{"compound": "Ni2Se3 (0001)", "space_group": "R-3c", "system": "5.2 Å thick layer", "method": "PBEsol+SOC", "calculated band gap [eV]": 0.00}
{"compound": "YRu6As4", "space_group": "P-6m2", "system": "neutral Ru vacancy (12-fold site), 33-atom cell", "method": "HSEsol", "density of states within about 0.4 eV of the Fermi level [states/eV per atom]": 0.378}
{"compound": "Rh (0001)", "space_group": "R-3m", "system": "19.6 Å thick layer", "method": "rMS-RPBEl", "density of states within about 0.2 eV of the Fermi level [states/eV per atom]": 1.553}
{"compound": "cubic double perovskite Cs2KInCl6 (110)", "system": "7.7 Å thick layer", "method": "PBEsol+D3(BJ)", "ionization energy [eV]": 6.32}
{"compound": "Mg9Si5", "space_group": "P63/m", "system": "Cd substituting for Mg (4-fold site), 1 in 18", "method": "GGA-PBEsol", "substitution energy [eV]": 0.37}
{"compound": "KMgSbCl6", "space_group": "P312", "method": "WC", "formation energy [eV per atom]": -1.51}
{"compound": "FrLiPo (100)", "space_group": "P4/nmm", "system": "7.7 Å thick layer", "method": "HSE", "ionization energy [eV]": 4.18}
{"compound": "Ga4Al2N5P", "space_group": "Cm", "system": "neutral Ga vacancy defect (site 3 of 4), periodic cell with 36 atoms", "method": "HSE", "calculated gap between filled and empty levels [eV]": 0.000, "largest spin moment on one atom [μB]": 0.540}
{"compound": "LiYCu2P2 (10-10)", "space_group": "P-3m1", "system": "10.2 Å thick layer", "method": "GGA-PBEsol", "density of states within about 0.2 eV of the Fermi level [states/eV per atom]": 0.144}
{"compound": "Ba2Pt5Ga4", "space_group": "Fmmm", "method": "r²SCAN", "density of states within about 0.4 eV of the Fermi level [states/eV per atom]": 0.371}
{"compound": "SnAs", "space_group": "R3m", "system": "sheet, 2 layers", "method": "HSE06+D3(BJ)", "calculated smallest direct gap [eV]": 1.205}
{"compound": "Pb3SeTe2 (010)", "space_group": "C2/c", "system": "13.4 Å thick layer", "method": "HSE", "calculated smallest direct gap [eV]": 1.452}
{"compound": "TiMnIrZn", "space_group": "F-43m", "method": "PBEsol+SOC", "density of states within about 0.2 eV of the Fermi level [states/eV per atom]": 1.201, "largest spin moment on one atom [μB]": 2.738, "largest orbital moment on one atom, in size [μB]": 0.104}
{"compound": "TiWB2", "space_group": "Amm2", "system": "neutral Ti vacancy defect, pure-element reservoirs, 28-atom supercell", "method": "GGA-PBEsol", "formation energy [eV]": 5.38}
{"compound": "Pd6Au5Al", "space_group": "Immm", "system": "neutral Au vacancy (site 2 of 3), 24-atom cell, from the pure elements", "method": "HSE", "remark": "doubtful: it includes the strain energy of another functional's geometry", "formation energy [eV]": 1.56}
{"compound": "YbAgBi", "space_group": "P6_3mc", "method": "HSE", "density of states within about 0.2 eV of the Fermi level [states/eV per atom]": 0.038}
{"compound": "RbBa2TaO5 (100)", "space_group": "Immm", "system": "8.1 Å thick layer", "method": "GGA-PBEsol", "ionization energy [eV]": 3.53}
{"compound": "MgCd5S4Te2", "space_group": "Cm", "system": "Zn substituting for Cd (site 3 of 5), 1 out of 15", "method": "r2SCAN+D3(BJ)", "substitution energy [eV]": -0.20}
{"compound": "ZrTa2AlC2", "space_group": "P6_3/mmc", "system": "neutral Al vacancy defect, periodic cell with 48 atoms", "method": "HSE12s", "remark": "doubtful: the average over energy may be far from the value at the Fermi level itself, and can even change the other way", "density of states within about 0.4 eV of the Fermi level [states/eV per atom]": 0.281}
{"compound": "Hf4ZrS9Te", "space_group": "P3m1", "system": "neutral Hf vacancy (site 1 of 4), 45-atom cell, from the pure elements", "method": "rVV10", "remark": "doubtful", "formation energy [eV]": 3.91}
{"compound": "L12 ZrRh3", "system": "Hf substituting for Zr, 1 out of 8", "method": "PBEsol+DMFT", "largest lasting moment of a d shell in the paramagnet [μB]": 0.085, "largest instantaneous moment of a d shell [μB]": 1.252}
{"compound": "YAu2Al4Si", "space_group": "P4/nmm", "system": "neutral Si-on-Au antisite (5-fold site), 32-atom cell, from the pure elements", "method": "r²SCAN", "formation energy [eV]": 2.45}
{"compound": "Ba3Cr2S6", "space_group": "R-3c", "system": "Sr substituting for Ba, 1 out of 12", "method": "AM05", "remark": "not the ground state", "net spin moment of the cell [μB]": 24, "largest spin moment on one atom [μB]": 2.993}
{"compound": "CaNiSi2 (11-20)", "space_group": "P6_3/mmc", "system": "5.8 Å thick layer", "method": "rMS-RPBEl", "remark": "doubtful", "density of states within about 0.2 eV of the Fermi level [states/eV per atom]": 0.590}